Simulation summary

HCdOCl in P6$_3$mc, hexagonal, uniaxial strain ε = +2.4% along [11$\bar{2}$0] by PBE => E$_{strained}$ − E$_{unstrained}$ 1.509 meV per atom, uniaxial tensile stress (negative in compression) 1.308 GPa
willemite-II Si3N4 in I-43d by PBE => a-axis length 6.489 angstrom, calculated density 3.409 g/cm^3, average nearest-neighbor distance 1.756 angstrom, minimum distance from Si to any other atom 1.756 angstrom [observed: Si3N4 (phase not stated): density 3.1 g/cm³ (bulk)]
WMoAl10 in P312, +2% biaxial strain in the (0001) plane by SCAN => N(E) within ~0.4 eV of E$_F$ 0.196 states/eV per atom
MgCd$_2$CoO$_4$ in Cm, monoclinic by r²SCAN => cell volume per atom 13.9 Å^3/atom
BaSrRu2O6 in Fm-3m, -1.5% biaxial strain in the (111) plane by SevenNet-0 (machine-learned potential) => cell volume per atom 12.8 Å^3/atom
rutile germanium oxide, uniaxial strain ε = -1.5% along [001] by GLLB-SC => calculated minimum direct band gap 3.637 eV [observed: unstrained GeO2 (rutile, P42/mnm): band gap 4.68 eV]
Ir$_2$Si$_3$ in P$\bar{3}$m1, trigonal by PBE => N(E) within ~0.2 eV of E$_F$ 0.235 states/eV per atom
IrCuAl$_2$ in P6$_3$mc, hexagonal by optB88-vdW => cell volume per atom 15.0 Å^3/atom